First-principles data

Crystal, Space group, Theory, Result
Al4BaSb2O12, "I4/m, tetragonal", HSE06, calculated min. direct gap 5.46 eV; calculated SOC-corrected band gap 5.46 eV; calculated minimum direct band gap with spin-orbit coupling 5.46 eV
Bi4PdRhBa2, "Amm2, orthorhombic", r2SCAN+rVV10, bare conduction-electron plasma energy E_p 2.96 eV; lowest unscreened intraband plasma energy over electric-field directions 1.95 eV; lowest plasmon energy 11.34 eV; localised surface plasmon Q factor (−ε_1/ε_2) for 633 nm light 0.09; solar absorptance of an opaque sample 47 %; T_vis of a 10 nm film 35 %
Zn2Pd2Sr, "I4/mmm, tetragonal", r²SCAN, electric field gradient V_zz at Sr 1.35 ×10²¹ V/m²; EFG asymmetry parameter η at the Sr site 0.00; unsigned quadrupole coupling constant (QCC) of Sr 9.97 MHz; highest-frequency Sr NQR line 1.66 MHz
CsGeP, "P6_3mc, hexagonal", r2SCAN+rVV10, V/N 28.4 Å³ per atom
Ga3RuNi4Y2, "P-4m2, tetragonal", r²SCAN, Y 4d PDOS per atom integrated over occupied states 2.1; normalized first moment of the occupied Y 4d projected density of states about E_F -2.64 eV; Ni 3d PDOS per atom integrated over occupied states 8.8; normalized first moment of the occupied Ni 3d projected density of states about E_F -2.14 eV; Ru 4d PDOS per atom integrated over occupied states 7.5; normalized first moment of the occupied Ru 4d projected density of states about E_F -2.62 eV
Cs2CuNbS4, Fddd, r2SCAN+rVV10, energy above hull (E_hull) 0.0 meV/atom; E_coh per atom 4.39 eV per atom; density 3.83 g/cm³
ScSrSb, "I4/mmm, tetragonal", r2SCAN+rVV10, elastic stiffness C11 86.0 GPa; elastic stiffness C12 35.0 GPa; elastic stiffness C13 26.6 GPa; elastic stiffness C33 87.7 GPa; elastic stiffness C44 26.0 GPa; elastic stiffness C66 46.9 GPa
ScAuBa2O4, "P4/mmm, tetragonal", r²SCAN, energy above hull (E_hull) 0.0 meV/atom; E_coh per atom 5.62 eV per atom; density 6.79 g/cm³; formation energy per atom including spin-orbit coupling -2.763 eV per atom
Ba7Ca2Mn3Cr2O20, C2/m, r2SCAN+U, unsigned quadrupole coupling constant (QCC) of Cr 34.6 MHz; highest-frequency Cr NQR line 17.3 MHz
PtYGeSi, "Cmcm, orthorhombic", r²SCAN, electric field gradient V_zz at Si -2.60 ×10²¹ V/m²; EFG asymmetry parameter η at the Si site 0.23
Cu7Cr, "Fm-3m, cubic", r²SCAN, volume-normalized absorption cross section of a small nanosphere in water (400–700 nm) 21 μm²/μm³; volume-normalized absorption cross section of a small nanosphere in water (700–1350 nm) 3.5 μm²/μm³
AuEr, "Cmcm, orthorhombic", r²SCAN, Bader partial charge averaged over Er sites 1.65 e; Bader partial charge averaged over Au sites -1.65 e
Pt5Co4Fe, "Pmmm, orthorhombic", r²SCAN, Bader partial charge averaged over Fe sites 0.83 e; Bader partial charge averaged over Co sites 0.57 e; Bader partial charge averaged over Pt sites -0.62 e
Ga5ZnAg, "C2/c, monoclinic", r²SCAN, mean Bader basin volume V_Bader of Ag 20.0 Å³; mean Bader basin volume V_Bader of Zn 16.1 Å³; mean Bader basin volume V_Bader of Ga 18.0 Å³
URb2I2Cl4, "I4/mmm, tetragonal", r2SCAN+U, saturation magnetisation μ_0M_s 0.068 T
Al4MgSr, "P6/mmm, hexagonal", r²SCAN, 4d-projected local density of states at the Fermi level per eV per strontium atom 0.63; 3p-projected local density of states at the Fermi level per eV per aluminum atom 0.41
GaCd2Mg6, "P-62m, hexagonal", r²SCAN, volume-normalized absorption cross section of a small nanosphere in water (400–700 nm) 6.6 μm²/μm³; volume-normalized absorption cross section of a small nanosphere in water (700–1350 nm) 1.9 μm²/μm³
ZrMnLa2S6, "P2_1/c, monoclinic", r²SCAN, mean Bader basin volume V_Bader of La 20.7 Å³; mean Bader basin volume V_Bader of Mn 11.3 Å³; mean Bader basin volume V_Bader of Zr 12.3 Å³; mean Bader basin volume V_Bader of S 27.0 Å³
FeNd2BaS5, "I4/mcm, tetragonal", r²SCAN, centroid of the occupied S 3p PDOS (E_VBM = 0) -3.42 eV
Ac2(CN2)Se2, C2/m, r2SCAN shifted to the HSE06 gap, refractive index at 589 nm for light polarized along b 2.21; 589 nm refractive index for polarization 21° off the c-axis 2.29; refractive index at 589 nm in a direction 14° from the a axis 2.54
IrPb2AgO6, "R3, rhombohedral", r²SCAN, heat of formation -0.86 eV per atom
AgAl7, Fmmm, r²SCAN, heat of formation 0.03 eV per atom
Bi2Ni3, "Ibam, orthorhombic", r²SCAN, DOS(E_F) 0.89 per eV per atom
Mg10LaCa, "Pmmm, orthorhombic", r²SCAN, bare conduction-electron plasma energy E_p 3.67 eV; lowest unscreened intraband plasma energy over electric-field directions 3.06 eV; lowest plasmon energy 10.21 eV; localised surface plasmon Q factor (−ε_1/ε_2) for 633 nm light 0.84; solar absorptance of an opaque sample 29 %; T_vis of a 10 nm film 24 %